Computed values

formula & symmetry & case & functional & remark & ⁶³Cu anisotropic hyperfine constant b (A∥ = a + 2b) [MHz] \\
\hline
alpha-quartz SiO$_{2}$ & - & Si-site Cu, charge 0, spin 3/2, about C2 symmetry, nucleus: Cu with 4 O at 1.78 to 1.79 Å, part of the defect and with the most spin & r²SCAN on HSE06 geometries & transition-metal guests' couplings missed their lab check; the orbital term is left out, and may be large & 2.67 \\
bixbyite In2O3 & Ia-3 & Cu on In's site, charge -1, spin 1/2, on the In site with 6 O at a mean 2.19 Å, about C2 symmetry, nucleus: Cu with 4 O at 1.99 to 2.17 Å, part of the defect and with the most spin & HSE06 & transition-metal guests' couplings missed their lab check; the orbital term is left out, and may be large & -292 \\
anatase TiO$_{2}$ & I4$_{1}$/amd, no. 141 & Ti-site Cu, charge 0, spin 3/2, about C2v symmetry, nucleus: Cu with 6 O at 1.96 to 2.02 Å, part of the defect and with the most spin & r²SCAN on HSE06 geometries & transition-metal guests' couplings missed their lab check; a lower, rearranged state exists; the orbital term is left out, and may be large & 0.29 \\
wurtzite ZnO & P63mc & Cu on Zn's site next to interstitial H, charge +1, spin 1/2, about Cs symmetry, nucleus: Cu with 3 O at 1.84 to 1.90 Å and 1 H at 1.99 Å, part of the defect and with the most spin & PBEsol on HSE06 geometries & transition-metal guests' couplings missed their lab check; the orbital term is left out, and may be large & -180 \\
diamond cubic Si & Fd$\bar{3}$m, no. 227 & complex formed by Cu at an interstitial site and Zn on a lattice site, charge +1, spin 1, about C3v symmetry, nucleus: Cu with 1 Zn at 2.34 Å and 6 Si at 2.55 to 2.58 Å, part of the defect, 2.58 Å from the atom with the most spin & DD-PBE0 on HSE06 geometries & transition-metal guests' couplings missed their lab check; the ground state is unsure; probably depends on the cell's size; the orbital term is left out, and may be large & 3.53 \\
wurtzite GaN & P6$_{3}$mc, no. 186 & Ga-site Cu, charge +1, spin 3/2, about C3v symmetry, nucleus: Cu with 4 N at 1.96 Å, part of the defect and with the most spin & r²SCAN on HSE06 geometries & transition-metal guests' couplings missed their lab check; the orbital term is left out, and may be large & 1.35 \\
4H-SiC & - & Si-site Cu, 4H polytype, charge -2, spin 1/2, on the hexagonal site of Si, about Cs symmetry, nucleus: Cu with 4 C at 2.01 to 2.05 Å, part of the defect and with the most spin & r²SCAN on HSE06 geometries & transition-metal guests' couplings missed their lab check; the orbital term is left out, and may be large & -135 \\
C & Fd$\bar{3}$m, no. 227 & Cu on a lattice site, charge 0, spin 3/2, about Td symmetry, nucleus: Cu with 4 C at 1.79 Å, part of the defect and with the most spin & DD-PBE0 on HSE06 geometries & transition-metal guests' couplings missed their lab check; the orbital term is left out, and may be large & 0.00 \\